the RPA on the volume (on PBEsol's orbitals) run on CeMgF6 (Fm-3m) finished: equilibrium volume V0 within the random phase approximation (RPA) = 17.80 Å³ per atom